* splitting of chemisorbed SiClI into adsorbed SiI and a chlorine adatom on Si-terminated Mo5Si3(110): RPBE//rev-vdW-DF2 (remark: not checked against measurements) reaction energy with each species adsorbed separately -0.29 eV
* CHCCHCCHO(ads) → CHCCHCCH(ads) + O(ads) on the Rh(100) surface: rev-vdW-DF2 (remark: not checked against measurements) reaction energy with each species adsorbed separately 0.23 eV
* dissociation of adsorbed SiH2Cl2 into adsorbed SiHCl2 and adsorbed H on Ni-terminated δ-Ni2Si(100), axes ordered b < a < c, at a CH2CHCH2 precoverage of 2.9 nm⁻², 1.05 nm² surface supercell: RPBE//rev-vdW-DF2 (remark: the layer rearranges into a higher form than its reference, and a lower one may exist; the top lies below the separated reactants or products) forward barrier E_a,fwd, referenced to the adsorbed reactant 0.05 eV, E_a,rev (from separately adsorbed products) -0.05 eV, E_a,app (from the gas-phase reactant) 0.01 eV, E_TS(covered) − E_TS(clean), both relative to the gas phase 0.94 eV
* free-standing (001) slab of monoclinic (P21/c) HfO2 with 6 cation layers, 2×1 cell, bare faces, 1 tantalum in place of hafnium and 1 nitrogen in place of oxygen per 53 Å² cell, dopants in the middle layers: r2SCAN+rVV10 (remark: not checked against measurements) shortest d(Ta–N) 1.96 angstrom, average bond vector change in regions remote from the dopants 0.01 angstrom
* 3C-silicon carbide, gold on the silicon site (AuSi), 3C structure, Q = 0, electron spin 3/2, defect symmetry roughly Td (-43m): PBEsol on HSE06 geometries total spin-up minus spin-down population of the Au atoms 0.53 electrons, total spin-up minus spin-down population of the C atoms 2.06 electrons, total spin-up minus spin-down population of the Si atoms 0.40 electrons
* amorphous Al2O3 bearing 7.2 fluorine atoms per square nanometer, F atom (bonded to 2 Al of the surface; F-surface Al 1.75 to 1.78 Å) of reacted F2 (split into 2 × F (on Al)), coverage 0.90 × 10¹⁴ cm⁻²: HSE06 ΔSCF on r2SCAN+rVV10 geometries (remark: not checked against measurements; one small patch, and a learned potential made the glass; the surface is metastable, as it has a lower form; other products may be lower) F 1s core-electron binding energy shift (ΔCEBE) relative to F bound to F in an isolated F2 molecule -1.68 eV
* Pca2₁ Hf0.5Zr0.5O2 with 6.25% Y on cation sites and 3.12% Cl on anion sites, cell and ions relaxed to zero stress, single Hf15Zr15Y2O62Cl2 SQS cell: DFT (r2SCAN) (remark: not checked against measurements) average ion-clamped dielectric constant ε_∞ 4.86
* Al2SiO5 glass, reaction Al-O + H2 → Al-H + H-O of one molecule with one Al-O bond, single reaction site chosen for low E_TS and low E_product, 1.7 Å bond, first shell of attacked Al: 4 O, of leaving O: 2 Al, θ(Al–O–Al) = 126°: transition-state theory on r2SCAN+rVV10 (remark: not checked against measurements; a learned potential made the glass; other bonds change too; may be several orders of magnitude too high; the search is unsure in glasses with a metal; the attacked bond doesn't fully break; no tunnelling or back reaction) log10(k/s⁻¹) at 25 °C, with the molecule already next to the bond 0.3, log10 per-bond rate (s⁻¹, equilibrated with 1 bar of gas, 25 °C) -6.0
* monoclinic hafnium oxide, interstitial iridium atom (Ir(i)), charge +2, spin 1/2, about Ci symmetry, nucleus: Ir with 4 O at 2.01 to 2.03 Å and 2 Hf at 2.58 Å, part of the defect and with the most spin: r2SCAN on HSE06 geometries (remark: transition-metal guests' couplings missed their lab check; the orbital term is left out, and may be large; the isotropic part lacks core polarization; in a test radical the isotropic part was over 25% off the all-electron value) anisotropic ¹⁹³Ir hyperfine constant b (A∥ = a + 2b) 11.1 MHz
* gaseous V(O)Et3, name: triethyloxovanadium: ωB97M-V//ωB97X-D3(BJ) C 2p contribution to the orbital from which the electron is removed in vertical ionisation 56 %, V 3d contribution to the orbital from which the electron is removed in vertical ionisation 24 %, H 1s contribution to the orbital from which the electron is removed in vertical ionisation 12 %, √⟨r²⟩ of the orbital emptied upon vertical ionization 1.5 angstrom
* fragmentation of adsorbed CH3NCH into CH3N and CH adspecies on Al-terminated NiAl(100): r2SCAN+rVV10//rev-vdW-DF2 (remark: not checked against measurements) reaction energy with each species adsorbed separately 0.03 eV
* H-covered 3C-SiC(001)-2×1, neutral Al atom on Si's site, 1.52 nm² cell: RPBE//r2SCAN+rVV10 (remark: r2SCAN+rVV10 missed its lab check; a carrier lies partly on the slab's underside; its electronic state is in doubt) segregation energy from layer 9 to layer 3 (beneath a dimer row), negative if favorable -0.03 eV